Simulation summary

| crystal | space group | system | theory | remark | surface formation energy [J/m^2] | measured |
|---|---|---|---|---|---|---|
| hcp iron(0001) slab | - | 3.8-Å-thick slab | PET-OMAD-S (machine-learned potential) | - | 2.67 | Fe (δ, Im-3m): mean surface energy 1.91 J/m² (at melting point, in argon, zero creep) |
| Cd2AsI | R3m | (11-20) surface, 9.0 Å film | DFT (PBE) | doubtful: it includes the strain energy of another functional's geometry | 0.15 | - |
| TiMoN2 | P-6m2 | (11-20) surface, 8.7 Å film | DFT (PBE) | - | 1.96 | - |
| PdCoMn2(110) slab | P4/mmm, #123 | 6.2-Å-thick slab | vdW-DF2 | doubtful: it includes the strain energy of another functional's geometry | 1.64 | - |